| compound | symmetry | system | method | remark | result |
|---|---|---|---|---|---|
| orthorhombic BaSr₂Pd₂ | Cmc2₁, No. 36 | (110)-oriented surface, 13.2 Å film | HSE06 hybrid DFT | doubtful: it includes the strain energy of another functional's geometry | E_surf 0.6 J m⁻² |
| Sr3TaTi2O9 | P-3m1 | neutral O vacancy (next to 2 Ti), 30-atom cell, from the pure elements | r2SCAN meta-GGA | - | formation enthalpy 6.7 eV |
| tetragonal Fe₅Al₄Si | P4/mmm, No. 123 | (110)-oriented surface, 4.0 Å film | DFT (PBEsol) | - | E_surf 2.2 J m⁻² |
| hexagonal ZrCrAlC | P6̄m2, No. 187 | - | MACE-MPA-0 (machine-learned potential) | - | bulk modulus B 155 GPa |
| β-PbO2 | P42/mnm | C substituting for O, 6.25% C | r2SCAN meta-GGA | - | a-axis length 5.032 angstrom; lattice parameter c 3.421 angstrom; average distance from the impurity site to the 3 nearest atoms 2.274 angstrom; volume change per atom 2.387 % |
| triclinic SrPd₂Bi₂ | P1̄, No. 2 | neutral vacant palladium site (Va_Pd) (9-fold site), 30-atom cell, from the pure elements | PET-OMAD-S (machine-learned potential) | - | formation enthalpy 0.8 eV |
| tetragonal Mg₃ScNi₄ | P4/mmm, No. 123 | neutral vacant scandium site (Va_Sc), 32-atom cell | DFT (PBEsol) | doubtful: the average over energy may be far from the value at the Fermi level itself, and can even change the other way | density of states N(E) averaged over approximately E_F ± 0.4 eV 0.526 states/eV per atom |
| monoclinic Co₂Ni₃Cu₂ | Cm, No. 8 | - | DFT (PBEsol) | - | average distance between Co and its 12 nearest neighbours 2.461 angstrom; average distance between Ni and its 12 nearest neighbours 2.466 angstrom |
| β-Ti3Au | Pm-3n | Zr substituting for Au, 1 in 8 | N12 | - | density of states N(E) averaged over approximately E_F ± 0.4 eV 1.277 states/eV per atom |
| cubic RhSn₂ | Fm3̄m, No. 225 | (311)-oriented surface, 11.4 Å film | HSE06 hybrid DFT | doubtful: it includes the strain energy of another functional's geometry | E_surf 1.1 J m⁻² |
| rhombohedral Li₂ReO₃ | R3̄c, No. 167 | - | optB88-vdW | - | density of states N(E) averaged over approximately E_F ± 0.4 eV 0.496 states/eV per atom; spin polarisation of the electronic states near the Fermi level -0.63 %; max. atomic spin moment m_s 0.524 μ_B |
| orthorhombic NbS₂ | Cmcm, No. 63 | - | rev-vdW-DF2 | - | mean atomic volume 19 Å³/atom |